Calculated properties

crystal & symmetry & case & theory & remark & result \\
\hline
protolytic elimination of CH₄ from SiI₃CH₃ + HI to form SiI₄ in the gas phase & - & - & PBE0-D3(BJ)//ωB97X-D3(BJ) & - & H(products) − H(reactants) at 298 K -60.5 kJ/mol \\
α-cristobalite SiO2(101) with 4.9 single silanols per nm² & - & reaction O-Zr(NEtMe)3* + H → O-Zr(NEtMe)2(NMeCHMe)* + H2 (hydrogen abstraction by a radical; following O-H* + Zr(NEtMe)4 → O-Zr(NEtMe)3* + HNEtMe; the grafted Zr is bonded to one O and one OH of the surface), 1.63 nm² cell & rev-vdW-DF2//r2SCAN+rVV10 & not checked against measurements & final-state energy with the by-product desorbed, referenced to the isolated reactants -0.96 eV; ΔE (separated reactants → adsorbed products, before desorption) -0.99 eV; energy cost of releasing the product molecule from the surface into the gas phase 0.03 eV \\
monoclinic BiSbTe₃ & P2/m & Zr_Sb center, ordered alloy, chemical potentials referenced to the elemental phases & r2SCAN+rVV10 with HSE06 band edges & an unsure finite-size correction; not checked against measurements & midgap formation energy -2.25 eV; lowest-formation-energy charge state at midgap 1 e \\
reaction Si3H8* → SiH3SiH2* + SiH3* on Co/Si-terminated CoSi(100) precovered with 3.2 Me-amd per nm² & - & 1.56 nm² cell, Me-amd: N,N'-dimethylacetamidinate & r2SCAN+rVV10//rev-vdW-DF2 & not checked against measurements; it may split as it lands; the layer has a lower arrangement that the search missed; the slab's lower magnetic state isn't used & reaction energy relative to isolated adsorbed species, without coadsorbate interactions -0.87 eV \\